At the rev-vdW-DF2 level, the reaction SiIOH* → OH* + SiI* on Si-terminated Mo5Si3(110) (remark: the barrier may be too low, as DFT didn't follow the whole path) shows an O-Si bond length in the transition state (breaking bond) of 2.74 angstrom, a modulus of the imaginary harmonic frequency of the transition structure on a rigid slab of 16 cm⁻¹, a net charge on the adsorbate at the saddle point (Bader partitioning) of -0.82 e and a change in forward activation energy on including zero-point energy of -0.02 eV.